DFT results

formula	space group	case	functional	remark	result
IrAl	Pm3̄m	anti-phase boundary on the (110) plane, fault vector 1/2[11̄1], after lateral relaxation from the ideal structure, 3% tensile strain normal to the plane, including work against the constant stress	PBEsol on r2SCAN geometries	the same calculation in r2SCAN missed its lab check	fault energy per unit area 304 mJ/m²
the I2 stacking fault on (0001) in a random hcp Ti0.5Zr0.5 alloy	-	without segregation	r2SCAN meta-GGA	this method missed its lab check; a lower, probably false magnetic state was set aside; this method probably overstates the magnetism	stacking fault energy (SFE) 239 mJ/m²
InAs	F4̄3m	anti-phase boundary on the (110) plane, after a lateral shift from the ideal structure, 2% in-plane biaxial compressive strain	PBEsol on r2SCAN geometries	not checked against measurements	fault energy per unit area 388 mJ/m²
Ge	Fd3̄m	coherent twin interface on the (111) plane, electron concentration 10×10²⁰ cm⁻³	LDA on r2SCAN geometries	not checked against measurements	fault energy per unit area 17.5 mJ/m²
(111) ISF in fcc Al₀.₉₁₇Ge₀.₀₈₃ solid solution with random site occupancy	-	no segregation	r2SCAN meta-GGA	this method missed its lab check	stacking fault energy (SFE) 122 mJ/m²
InP	F4̄3m	intrinsic SF on (111), p-type, carrier concentration 2×10²⁰ cm⁻³	LDA on r2SCAN geometries	not checked against measurements	fault energy per unit area 22.9 mJ/m²
GaAs	F4̄3m	intrinsic SF on (111)	HSE06 on r2SCAN geometries	-	fault energy per unit area 45.5 mJ/m²
Cu	Fm3̄m	intrinsic SF on (111), in-plane biaxial strain of −2% (negative = compressive)	r2SCAN meta-GGA	not checked against measurements	fault energy per unit area 43.8 mJ/m²
CdS	P6₃mc	(101̄0) IDB*, ε_xx = ε_yy = +2%, with x and y in the plane	r2SCAN meta-GGA	not checked against measurements	fault energy per unit area 82.2 mJ/m²
CdTe	F4̄3m	anti-phase boundary on the (110) plane, after in-plane rigid-body translation from the ideal structure, hole concentration 2×10²⁰ cm⁻³	LDA on r2SCAN geometries	not checked against measurements	fault energy per unit area 883 mJ/m²
BP	F4̄3m	intrinsic SF on (111)	LDA on r2SCAN geometries	-	fault energy per unit area 43.3 mJ/m²
TiSi₂	P6₂22	stacking fault with (0001) as the fault plane, displacement vector 1/6[21̄1̄0]	LDA on r2SCAN geometries	the same calculation in r2SCAN missed its lab check	fault energy per unit area 545 mJ/m²
Y	P6₃/mmc	four-layer cubic inclusion on (0001), both interfaces combined	LDA on r2SCAN geometries	not checked against measurements	fault energy per unit area 75.9 mJ/m²
ZnO	P6₃mc	I_2 stacking fault on (0001), ε_xx = ε_yy = +2%, with x and y in the plane	HSE06 on r2SCAN geometries	not checked against measurements	fault energy per unit area 117 mJ/m²
Si	Fd-3m	coherent twin boundary on (111), under 2% compressive biaxial strain in the plane	r2SCAN meta-GGA	not checked against measurements	fault energy per unit area 5.4 mJ/m²
(111) intrinsic stacking fault in a zinc-blende Cd₀.₅Hg₀.₅Te random alloy	-	no segregation	PBEsol on r2SCAN geometries	the same calculation in r2SCAN missed its lab check	stacking fault energy (SFE) 19.5 mJ/m²